DFT results

Crystal	Space group	System	Theory	Remark	Integrated spin magnetization in the atom's Voronoi volume [electrons]
hafnium(IV) oxide	Pca2$_1$	scandium replacing hafnium adjacent to nitrogen replacing oxygen ($\mathrm{Sc_{Hf}}$–$\mathrm{N_{O}}$), charge +3, spin 1/2, on the O site with 3 Hf at a mean 2.10 Å, about C1 symmetry, nucleus: Hf with 7 O at 2.08 to 2.30 Å, 3.05 Å from the atom with the most spin	PBEsol on HSE06 geometries	the electron may be partly the host's own	0.012